According to DFT (PBEsol), the (100) surface of ordered Si1.5Ge0.5C in Imm2, orthorhombic (8.0 Å film) has an avg. NN distance rNN of 1.954 angstrom, a film thickness t from the outermost nuclear positions of 7.934 angstrom and a shortest interatomic contact of 1.806 angstrom. According to DFT (PBEsol), the (100) surface of MnP-type IrSi in Pnma (5.5 Å film) has an avg. NN distance rNN of 2.359 angstrom, a film thickness t from the outermost nuclear positions of 4.650 angstrom and a shortest interatomic contact of 2.349 angstrom. At the DFT (PBEsol) level, the (100) surface of aluminum phosphate in I-4, tetragonal (5.1 Å film) shows an avg. NN distance rNN of 1.587 angstrom, a film thickness t from the outermost nuclear positions of 2.483 angstrom and a shortest interatomic contact of 1.533 angstrom. At the DFT (PBEsol) level, the (001) surface of m-hafnium oxide (10.3 Å film) shows an avg. NN distance rNN of 2.019 angstrom, a film thickness t from the outermost nuclear positions of 9.951 angstrom and a shortest interatomic contact of 1.957 angstrom. At the DFT (PBEsol) level, the (11-20) surface of RuIr in P-6m2, hexagonal (6.8 Å film) shows an avg. NN distance rNN of 2.578 angstrom, a film thickness t from the outermost nuclear positions of 5.152 angstrom and a shortest interatomic contact of 2.573 angstrom. At the r2SCAN+D3(BJ) level, a sheet of W2Mo3S3Se7 in Cm (2 layers) shows an avg. NN distance rNN of 2.466 angstrom, a distance between the outermost atomic planes of 9.886 angstrom and an average interlayer distance d of 6.463 angstrom. According to DFT (PBEsol), the (100) surface of tellurium in Cmmm, orthorhombic (4.5 Å film) has an avg. NN distance rNN of 2.930 angstrom, a film thickness t from the outermost nuclear positions of 1.900 angstrom and a shortest interatomic contact of 2.930 angstrom. According to DFT (PBE), the (100) surface of SrSnN2 in P4/nmm (8.0 Å film) has an avg. NN distance rNN of 2.185 angstrom, a film thickness t from the outermost nuclear positions of 6.149 angstrom and a shortest interatomic contact of 2.016 angstrom. According to PBE+D3(BJ), a freestanding sheet of MoPI in P63mc, hexagonal (2 layers) has an avg. NN distance rNN of 2.553 angstrom, a distance between the outermost atomic planes of 9.706 angstrom and an average interlayer distance d of 6.219 angstrom. According to DFT (PBE), the (11-20) surface of WC-type vanadium nitride (8.2 Å film) has an avg. NN distance rNN of 2.001 angstrom, a film thickness t from the outermost nuclear positions of 6.677 angstrom and a shortest interatomic contact of 1.909 angstrom. According to DFT (PBEsol), the (0001) surface of Nb3Te4 in P63/m, hexagonal (3.6 Å film) has an avg. NN distance rNN of 2.715 angstrom, a film thickness t from the outermost nuclear positions of 5.142 angstrom and a shortest interatomic contact of 2.710 angstrom. According to DFT (PBEsol), a slab model of the (110) surface of gallium bismuthide (about 11 Å thick, with P for the outermost Bi) has an avg. NN distance rNN of 2.539 angstrom, a distance between the outermost atomic planes of 8.463 angstrom and a distance from a substituted site to the nearest host atom in the film of 2.340 angstrom. At the rev-vdW-DF2 level, a freestanding sheet of GeBi2Se2Te2 in R3m, rhombohedral (1 layer) shows an avg. NN distance rNN of 2.921 angstrom, a distance between the outermost atomic planes of 11.13 angstrom and a length of lattice vector a of 4.185 angstrom. At the PBE+D3(BJ) level, a freestanding sheet of ZnTiSb2 in R3m, rhombohedral (3 layers) shows an avg. NN distance rNN of 2.650 angstrom, a distance between the outermost atomic planes of 16.98 angstrom and an average interlayer distance d of 6.603 angstrom. According to DFT (PBEsol), a slab model of the (111) surface of Mg3Sc (about 8 Å thick, with Pd for the outermost Mg) has an avg. NN distance rNN of 2.734 angstrom, a distance between the outermost atomic planes of 4.975 angstrom and a distance from a substituted site to the nearest host atom in the film of 2.638 angstrom. At the DFT (PBEsol) level, the (010) surface of FeCoB in Ima2, orthorhombic (7.5 Å film) shows an avg. NN distance rNN of 2.024 angstrom, a film thickness t from the outermost nuclear positions of 6.511 angstrom and a shortest interatomic contact of 1.839 angstrom. According to DFT-LDA, the (010) surface of PdPTe in Cm (5.4 Å film) has an avg. NN distance rNN of 2.404 angstrom, a film thickness t from the outermost nuclear positions of 3.862 angstrom and a shortest interatomic contact of 2.328 angstrom. According to DFT (PBE), the (110) surface of RbNaClI in P4mm, tetragonal (9.7 Å film) has an avg. NN distance rNN of 2.953 angstrom, a film thickness t from the outermost nuclear positions of 6.540 angstrom and a shortest interatomic contact of 2.633 angstrom. At the DFT (PBEsol) level, a slab model of the (010) surface of PdNiSi2 (about 12 Å thick (on the ordered crystal's own axes), with Ru for the outermost Pd) shows an avg. NN distance rNN of 2.296 angstrom, a distance between the outermost atomic planes of 10.59 angstrom and a distance from a substituted site to the nearest host atom in the film of 2.287 angstrom. According to DFT (PBEsol), the (11-20) surface of CoCuAl3 in P3m1, trigonal (8.1 Å film) has an avg. NN distance rNN of 2.401 angstrom, a film thickness t from the outermost nuclear positions of 6.232 angstrom and a shortest interatomic contact of 2.323 angstrom. At the DFT (PBEsol) level, the (11-20) surface of LiVO2 in R-3m, rhombohedral (4.1 Å film) shows an avg. NN distance rNN of 1.915 angstrom, a film thickness t from the outermost nuclear positions of 2.814 angstrom and a shortest interatomic contact of 1.882 angstrom. According to DFT (PBE), the (010) surface of WVO4 in Cmmm, orthorhombic (6.9 Å film) has an avg. NN distance rNN of 1.937 angstrom, a film thickness t from the outermost nuclear positions of 6.467 angstrom and a shortest interatomic contact of 1.878 angstrom. At the DFT-LDA level, the (110) surface of magnesium metavanadate in C2/m, monoclinic (6.4 Å film) shows an avg. NN distance rNN of 1.724 angstrom, a film thickness t from the outermost nuclear positions of 5.325 angstrom and a shortest interatomic contact of 1.625 angstrom. At the DFT (PBEsol) level, the (001) surface of θ-alumina (10.9 Å film) shows an avg. NN distance rNN of 1.766 angstrom, a film thickness t from the outermost nuclear positions of 9.905 angstrom and a shortest interatomic contact of 1.708 angstrom.